Calculated properties

TaNbC₂ (tantalum niobium carbide) (space group P-6m2, No. 187) by PBEsol => unit-cell edge length a 3.676 Å, c 4.394 Å
CdZnSeTe (space group R3m, No. 160), neutral Cd-on-Te antisite defect, cell size N_atoms = 28 by PBEsol (remark: doubtful: the moment doesn't fit the electron count, so bands are partly filled on this k-mesh) => total magnetic moment per cell 1.048 μ_B, maximum site-projected spin moment 0.070 μ_B
ZrGeO₄ (space group Cmmm, No. 65), (0 1 0) facet, t_film = 10.1 Å by HSE06@PBE => electron affinity (EA) 5.77 eV
Hg₄Cd₄Se₄TeS₃ (space group Imm2, No. 44) by PBE => ρ_calc 6.280 g/cm3, average nearest-neighbor distance 2.632 Å, unit-cell edge length a 8.756 Å, unit-cell edge length b 8.769 Å, c 12.34 Å, average distance from Te to its 4 nearest neighbors 2.799 Å
ZrTi₃O₈ (zirconium titanium oxide) (space group Cm, No. 8), neutral vacancy on the O sublattice (site 5 of 8), cell size N_atoms = 36 by PBEsol (remark: doubtful: the moment doesn't fit the electron count, so bands are partly filled on this k-mesh) => theoretical largest energy gap near the Fermi level 2.596 eV, theoretical highest occupied to lowest unoccupied eigenvalue gap 0.000 eV
YAlO₃ (yttrium aluminum oxide) (space group Imma, No. 74) by PBE => theoretical largest energy gap near the Fermi level 4.431 eV, theoretical highest occupied to lowest unoccupied eigenvalue gap 4.431 eV
bixbyite La₂O₃ by PBE => theoretical largest energy gap near the Fermi level 3.537 eV, theoretical highest occupied to lowest unoccupied eigenvalue gap 3.537 eV [measured: La2O3 (C-form, Ia-3): optical gap = 5.6 eV (film, onset of strong absorption, UV absorption edge)]
NiAs (nickel arsenide), slab cut parallel to the (11-20) plane, around 7 Å in thickness by AM05 => density of electronic states g(E) within roughly 0.2 eV on either side of the Fermi level 0.608 states/eV per atom